| Crystal | Symmetry | Case | measured | Functional | Remark | Calculated band gap [eV] |
|---|---|---|---|---|---|---|
| PtSe2 | - | sheet, biaxially strained in plane by +1.2% | - | HSE06 | doubtful: the k-points may have missed a band edge, or a crossing of bands | 1.9 |
| B3 AgBr | - | - | AgBr (Fm-3m): band gap = 2.8 eV (probably optical gap) | HSE06@PBE | - | 2.4 |
| BaTiTe2H2 | Pmm2, no. 25 | - | - | PBE | - | 0.3 |
| L12-ordered Fe3Pt | - | pressure: 3 GPa | - | PBE | - | 0.0 |
| Pb2TiSnO6 | Pmm2, no. 25 | under biaxial strain of +1.2% in the (001) plane | - | LDA | - | 1.9 |
| Cs2HgCl4 | P2_1, no. 4 | - | - | r²SCAN | - | 3.5 |
| beta′-AgZn | Pm-3m, no. 221 | +0.75% [110] uniaxial strain | unstrained AgZn (phase not stated): band gap = 0 eV (metallic, no gap) | PBEsol | - | 0.0 |
| CaB2I8 | P-3m1, no. 164 | - | - | HSE06@PBE | - | 2.3 |